{"formula": "ZnIn₂Se₂S₂ (100) surface", "sg": "F4̄3m, no. 216", "xc": "r2SCAN", "surface energy per unit area [J/m^2]": 0.36}
{"formula": "LiUO3", "sg": "R3c", "xc": "r2SCAN", "volume [A^3/atom]": 12.8}
{"formula": "ordered Sn₀.₂₅Ge₀.₇₅", "sg": "P4̄m2, no. 115", "xc": "r2SCAN", "shear modulus [GPa]": 43, "Young modulus [GPa]": 104}
{"formula": "ZrNi₄Ge₂ (301) surface", "sg": "P4₂/mnm, no. 136", "case": "spin-restricted", "xc": "LDA", "surface energy per unit area [J/m^2]": 2.26}
{"formula": "CuHgAlSe₃", "sg": "C222₁, no. 20", "xc": "r2SCAN+rVV10", "shear modulus [GPa]": 22, "Young modulus [GPa]": 58}
{"formula": "LiMgZnAlS₄ (112) surface", "sg": "I4̄, no. 82", "xc": "r2SCAN", "surface energy per unit area [J/m^2]": 0.79}
{"formula": "GeTe₃ (112̄0) surface", "sg": "P3̄m1, no. 164", "xc": "r2SCAN+rVV10", "surface energy per unit area [J/m^2]": 0.33}
{"formula": "SrCuZnGaS₄", "sg": "I4̄, no. 82", "xc": "r2SCAN", "shear modulus [GPa]": 19, "Young modulus [GPa]": 52}